Calculations on the reaction OH* + BuSH → SBu* + H2O (BuSH = butanethiol) on amorphous HfO2 with 6.7 OH/nm² (1.19 nm² cell, gas at 10 Pa) with transition-state theory on HSE06-D3(BJ)//r2SCAN+rVV10 (remark: not checked against measurements; one patch of a glass that a learned potential made) yield an Arrhenius activation energy for desorption of the gaseous product at 250 °C of 0.75 eV and a lg(k_des/s⁻¹) for gaseous product desorption, T = 250 °C of 9.2.

Calculations on (tert-butylimido)tris(dimethylamido)tantalum adsorbed on a full inhibitor layer of (dimethylamino)trimethylsilane (bound by SiMe3(NMe2) + H* → SiC3H9* + C2H7N; 2.8 per nm²) on amorphous SiO2 with 4.1 OH/nm² (1.45 nm² cell) with transition-state theory on HSE06-D3(BJ)//r2SCAN+rVV10 (remark: not checked against measurements; one patch of a glass that a learned potential made; the slab has a lower form; with estimated vibrations) yield a common logarithm of k_des in s⁻¹ for the molecularly adsorbed species leaving intact at 150 °C of 12.0.

With transition-state theory on HSE06-D3(BJ)//r2SCAN+rVV10, we obtain for the reaction O-H* + Hf(NMe2)4 → O-Hf(NMe2)3* + HNMe2 (Hf(NMe2)4 = tetrakis(dimethylamido)hafnium) at a full inhibitor layer of (dimethylamino)trimethylsilane (bound by SiMe3(NMe2) + H* → SiC3H9* + C2H7N; 2.5 per nm²), less one molecule per cell, on a-Si2N2O with mixed termination (1.7 NH2 + 3.4 OH + 3.4 NH per nm²) (1.18 nm² cell, gas at 10 Pa) (remark: not checked against measurements; its edge-sharing tetrahedra may be unusually reactive; one patch of a glass that a learned potential made; the slab has a lower form; with estimated vibrations) an Arrhenius activation energy for reaction from the adsorbed state (250 °C) of 0.60 eV, a base-10 logarithm of the unimolecular rate constant from the adsorbed state in s⁻¹ at 250 °C of 2.7, a log kb (base 10, backward reaction, s⁻¹) at 250 °C of 6.5 and a log10 of the reaction probability at 250 °C of -8.6.

With transition-state theory on r2SCAN+rVV10, we obtain for the reaction Ru(dmpd)2 → C14H21Ru* + H* (by C-H scission; Ru(dmpd)2 = bis(2,4-dimethylpentadienyl)ruthenium) on bare copper(111) (1.48 nm² cell, gas at 10 Pa) (remark: this method missed its lab check on sticking probabilities; assumes that the H is carried off) a log10(net TOF / s⁻¹) at 150 °C, without competing reactions of 0.2, a log10(net TOF / s⁻¹) at 250 °C, without competing reactions of 0.3, a log10(net TOF / s⁻¹) at 350 °C, without competing reactions of 0.2 and a log10(net TOF / s⁻¹) at 450 °C, without competing reactions of 0.1.

Calculations on the reaction F* + HfCl4 → Cl* + HfFCl3 at a full inhibitor layer of aniline (bound by aniline → aniline*; 0.9 per nm²) on amorphous Al2O3 with 7.2 F per nm² (1.11 nm² cell, gas at 10 Pa) with transition-state theory on ωB97M-V//r2SCAN+rVV10 (remark: not checked against measurements; in the adsorbed product the ligand only bridges to the surface; one patch of a glass that a learned potential made; the slab has a lower form; with estimated vibrations) yield a log kb (base 10, backward reaction, s⁻¹) at 250 °C of 10.1, an Arrhenius activation energy for desorption of the gaseous product at 250 °C of 1.37 eV and a lg(k_des/s⁻¹) for gaseous product desorption, T = 250 °C of 4.5.

Calculations on the reaction C4H7O2* + H2O → nPrCOOH + OH* at a full inhibitor layer of butanoic acid (bound by nPrCOOH → C4H7O2* + ½ H2; 6.3 per nm²) on bare Ru(0001) (1.57 nm² cell) with r2SCAN+rVV10 (remark: this method missed its lab check on layers' densities and losses; the saddle may be that of another motion) yield a ΔETS (vs. separated reactants) of 0.18 eV.

With r2SCAN+rVV10, we obtain for a full inhibitor layer of trimethoxy(propyl)silane (bound by Si(nPr)(OMe)3 → SiC6H15O3* + ½ H2) on bare cubic TaN(100), distorted (1.54 nm² cell, 1.3 molecules per nm²) (remark: its electronic state is in doubt) a vacuum level relative to the Fermi level, E_vac − EF of 2.46 eV.

With transition-state theory on optB88-vdW//r2SCAN+rVV10, we obtain for the reaction Mo(NtBu)2(NMe2)2 → Mo(NtBu)2(NMe2)* + NMe2* (Mo(NtBu)2(NMe2)2 = bis(tert-butylimido)bis(dimethylamido)molybdenum) on bare Co(0001) (1.47 nm² cell, gas at 10 Pa) (remark: r2SCAN+rVV10 missed its lab check on sticking probabilities; from a constrained structure, not a true saddle; with estimated vibrations) a base-10 logarithm of the unimolecular rate constant from the adsorbed state in s⁻¹ at 250 °C of 11.0.

Calculations on H2O adsorbed on a full inhibitor layer of pyrrole (bound by pyrrole → C4H4N* + ½ H2; 4.7 per nm²) on bare tungsten(110) (1.48 nm² cell, gas at 10 Pa) with transition-state theory on r2SCAN+rVV10 (remark: this method missed its lab check on layers' densities and losses) yield a log₁₀ of the equilibrium fractional surface coverage of the undissociated molecule at 250 °C, reactions excluded of -6.7.

Calculations on the reaction [C4H9S]* + ZnEt2 → Et* + [C4H9S]ZnEt (ZnEt2 = diethylzinc) at a full inhibitor layer of butanethiol (bound by BuSH → C4H9S* + ½ H2; 5.6 per nm²) on bare TiN(100) surface (1.78 nm² cell) with r2SCAN+rVV10 (remark: not checked against measurements; other bonds change too; the reference layer relaxed to a lower form) yield a ΔE_rxn (separated reactants → separated products) of 2.08 eV.

With transition-state theory on HSE06-D3(BJ)//r2SCAN+rVV10, we obtain for H2 adsorbed on AlN(0001), with NH2 on three in four of the top Al atoms and NH3 on the rest, carrying the product of Mo(PhEt)2 → Mo(PhEt)* + PhEt (1.00 nm² cell, gas at 10 Pa) (remark: not checked against measurements; its electronic state is in doubt; the polar slab has an unscreened field; the precursor's own reaction is doubtful) a log₁₀ of the equilibrium fractional surface coverage of the undissociated molecule at 250 °C, reactions excluded of -6.8.

With transition-state theory on optB88-vdW//r2SCAN+rVV10, we obtain for tris(methylcyclopentadienyl)yttrium adsorbed on amorphous Si3N4 with 4.3 NH2 and 4.3 NH per nm² (1.16 nm² cell, gas at 10 Pa) (remark: not checked against measurements; one patch of a glass that a learned potential made; the reference surface relaxed to a lower form; the slab has a lower form) a log₁₀ of the equilibrium fractional surface coverage of the undissociated molecule at 250 °C, reactions excluded of -0.2.

Calculations on tetrakis(dimethylamido)hafnium adsorbed on a full inhibitor layer of butanethiol (bound by BuSH + OH* → C4H9S* + H2O; 3.8 per nm²) on disordered RuO2/Ru(0001) with 3.8 OH nm⁻², a stand-in for ruthenium's native oxide (1.57 nm² cell, gas at 10 Pa) with transition-state theory on optB88-vdW//r2SCAN+rVV10 (remark: not checked against measurements; its electronic state is in doubt; one patch of a glass that a learned potential made; with estimated vibrations) yield a log₁₀ of the equilibrium fractional surface coverage of the undissociated molecule at 250 °C, reactions excluded of -5.1.

With transition-state theory on rev-vdW-DF2//r2SCAN+rVV10 (no better than guessing on published processes), we obtain for the initial uptake of bis(2,4-dimethylpentadienyl)ruthenium with no inhibitor on bare Ru(0001) as against amorphous TiO2 with 4.1 × 10¹⁴ OH/cm² (precursor at 10 Pa) (remark: this method missed its lab check on sticking probabilities; first steps on ideal surfaces, not a film's selectivity; one patch of a glass that a learned potential made; this approach missed its lab check on selectivity; uptake on Ru(0001) may be too high; uptake on TiO2 may be too high) a log10 of the uptake rate ratio of Ru(0001) to TiO2 at 150 °C of 2.6, a log10 of the uptake rate ratio of Ru(0001) to TiO2 at 250 °C of 2.8 and a log10 of the uptake rate ratio of Ru(0001) to TiO2 at 350 °C of 3.3.

With transition-state theory on r2SCAN+rVV10, we obtain for the reaction Mo(CO)2(NO)* + H2 → Mo(CO)(NO)(H2)* + CO on amorphous WO3 with 4.1 OH per nm² (a model of tungsten's native oxide), carrying the product of O-H* + Mo(MeCp)(CO)2(NO) → O-Mo(CO)2(NO)* + MeCpH (1.46 nm² cell, gas at 10 Pa) (remark: not checked against measurements; an approximate top, which may be no true saddle; one patch of a glass that a learned potential made; the precursor's own reaction is doubtful) a log kb (base 10, backward reaction, s⁻¹) at 250 °C of 10.9 and a log10 of the reaction probability at 250 °C of -13.3.

With transition-state theory on r2SCAN+rVV10, we obtain for the reaction MoO2Cl2 → MoO2Cl* + Cl* at a full inhibitor layer of phenylphosphonic acid (bound by PhPO3H2 → PC6H6O3* + ½ H2; 2.0 per nm²) on bare molybdenum(110) (1.54 nm² cell, gas at 10 Pa) (remark: not checked against measurements; an unconfirmed saddle; other bonds change too; with estimated vibrations) an Arrhenius activation energy for reaction from the adsorbed state (400 °C) of 0.98 eV, a log10 of the prefactor of the reaction from the adsorbed state in s⁻¹ at 400 °C of 13.2, a base-10 logarithm of the unimolecular rate constant from the adsorbed state in s⁻¹ at 400 °C of 5.9, a log kb (base 10, backward reaction, s⁻¹) at 400 °C of 10.0 and a log10(r_fwd / s⁻¹) per site at 400 °C, reverse reaction neglected of 4.2.

Calculations on the reaction O-H* + Hf(NMe2)4 → O-Hf(NMe2)3* + HNMe2 (Hf(NMe2)4 = tetrakis(dimethylamido)hafnium) at a full inhibitor layer of pyridine (bound by pyridine → C5H4N* + H*; 2.0 per nm²) on amorphous MoO3 with 4.1 × 10¹⁴ OH/cm² (model of Mo native oxide) (1.46 nm² cell) with rev-vdW-DF2//r2SCAN+rVV10 (remark: not checked against measurements; a structure isn't fully relaxed; its electronic state is in doubt; one patch of a glass that a learned potential made) yield a ΔE_rxn (separated reactants → adsorbed products) of -1.83 eV.

Calculations on the reaction O-[C5H13O2Si]* + MoCl5 → O-MoCl4* + [C5H13O2Si]Cl at a full inhibitor layer of trimethoxy(propyl)silane (bound by Si(nPr)(OMe)3 + H* → SiC5H13O2* + CH4O; 1.6 per nm²) on amorphous Ta2O5 with 4.7 OH per nm² (1.27 nm² cell) with optB88-vdW//r2SCAN+rVV10 (remark: not checked against measurements; an unconfirmed saddle; one patch of a glass that a learned potential made; the slab has a lower form) yield a ΔETS (vs. separated reactants) of 0.44 eV and an activation energy Ea referenced to the adsorbed state of 1.73 eV.

With transition-state theory on r2SCAN+rVV10, we obtain for the reaction O-H* + hexyne → O-(hexyne·H)* (with one of the surface's O pulled off it and onto the C; hexyne = 3-hexyne) on model native oxide of Cu: Cu2O(100), bridging OH coverage 5.6 per nm² (1.43 nm² cell, gas at 10 Pa) (remark: this method missed its lab check on sticking probabilities; a lower path may exist) a log10(net TOF / s⁻¹) at 150 °C, without competing reactions of -6.9, a log10(net TOF / s⁻¹) at 250 °C, without competing reactions of -5.9, a log10(net TOF / s⁻¹) at 350 °C, without competing reactions of -5.1 and a log10(net TOF / s⁻¹) at 450 °C, without competing reactions of -4.6.

Calculations on the reaction O-H* + HfCp(NMe2)3 → O-Hf(NMe2)3* + CpH (HfCp(NMe2)3 = (cyclopentadienyl)tris(dimethylamido)hafnium) on OH/H-terminated Si(100)-(2×1) (one of each per dimer, all OH on the same side of the dimer row) (1.18 nm² cell) with optB88-vdW//r2SCAN+rVV10 (remark: not checked against measurements) yield a ΔE_rxn (separated reactants → adsorbed products) of -0.96 eV, a ΔE_rxn (separated reactants → separated products) of -0.92 eV, a ΔEr for non-interacting reactants going to non-interacting products, with the surface annealed of -1.01 eV and a desorption energy E_des of the gas-phase product of 0.05 eV.

Calculations on the reaction Ru(tmm)(CO)3 → C7H5O3Ru* + H* (by C-H scission; Ru(tmm)(CO)3 = tricarbonyl(trimethylenemethane)ruthenium) at a full inhibitor layer of acetic acid (bound by AcOH → C2H3O2* + ½ H2; 7.2 per nm²) on bare platinum(111) (1.67 nm² cell) with r2SCAN+rVV10 (remark: not checked against measurements; a structure isn't fully relaxed; an inhibitor lifts off the surface, over an unknown barrier; from a constrained structure, not a true saddle; includes a rearrangement of the surface; other bonds change too; the inhibitors move aside, over an unknown barrier) yield a ΔETS (vs. separated reactants) of 3.47 eV, an activation energy Ea referenced to the adsorbed state of 3.84 eV and an inhibitor-induced shift in transition-state energy (inhibited minus uninhibited surface, each at its best site) of 6.50 eV.

Calculations on tricarbonyl(trimethylenemethane)ruthenium adsorbed on a full inhibitor layer of (dimethylamino)trimethylsilane (bound by SiMe3(NMe2) → SiC5H14N* + ½ H2; 2.0 per nm²), less one molecule per cell, on bare rhodium(111) (0.99 nm² cell) with r2SCAN+rVV10 (remark: not checked against measurements; crowded by its periodic images; r2SCAN+rVV10's magnetism here may be an artefact; the inhibitors move aside, over an unknown barrier) yield a molecular ΔE_ads (negative for binding) of -3.48 eV.

Calculations on the reaction O-[C3H9Si]* + HfCl4 → O-HfCl3* + [C3H9Si]Cl at a full inhibitor layer of (dimethylamino)trimethylsilane (bound by SiMe3(NMe2) + H* → SiC3H9* + C2H7N; 2.8 per nm²), less one molecule per cell, on wurtzite-structure (B4) CoO(0001) with 5.7 bridging OH per nm², standing in for the native oxide of cobalt (1.40 nm² cell, gas at 10 Pa) with transition-state theory on rev-vdW-DF2//r2SCAN+rVV10 (remark: not checked against measurements; a higher saddle may lie on the way; from a constrained structure, not a true saddle; this method nearly closes the oxide's gap; with estimated vibrations) yield a log10(net TOF / s⁻¹) at 150 °C, without competing reactions of -12.7, a log10(net TOF / s⁻¹) at 250 °C, without competing reactions of -7.7 and a log10(net TOF / s⁻¹) at 350 °C, without competing reactions of -4.4.

Calculations on the reaction SiH3Cl → SiH3* + Cl* (opening one of the surface's Si-Ge bonds) on Si0.5Ge0.5(100)-(2×1):Cl (1 Cl per dimer atom) (1.22 nm² cell) with HSE06-D3(BJ)//r2SCAN+rVV10 (remark: not checked against measurements; one random arrangement of the alloy) yield a ΔE_rxn (separated reactants → adsorbed products) of 0.98 eV.